Computed values

compound, space group, case, theory, remark, total magnetic moment per cell [Bohr magnetons], largest single-site spin moment (m_max) [Bohr magnetons]
ordered In0.25Ga0.75S, "P3m1, no. 156", "chlorine substitutional on sulfur (site 1 of 4), 2.78% Cl", r2SCAN+D3(BJ), "doubtful: the moment doesn't fit the electron count, so bands are partly filled on this k-mesh", 0.745, 0.018